Sc3O (P6322), neutral Sc vacancy, 24-atom cell, O-rich
functional: r2SCAN
E_f: 0.04 eV

Ga₃Al₃As₄Sb₂ (P3m1, trigonal), neutral antisite Ga on the Al sublattice (Ga_Al) (site 3 of 3), 48-atom cell, from the pure elements
functional: LDA
remark: doubtful: it includes the strain energy of another functional's geometry
E_f: 0.06 eV

K2UO4 (I4/mmm), neutral O vacancy (2-fold site), 35-atom cell, from the pure elements
functional: PBEsol
E_f: 4.77 eV

Sr₆SiSn₂ (P31m, trigonal), neutral missing Sr atom (v_Sr) (11-fold site), 27-atom cell, from the pure elements
functional: PET-OMat-S (machine-learned potential)
remark: doubtful: a label or description may not fit the structure that was computed
E_f: 1.32 eV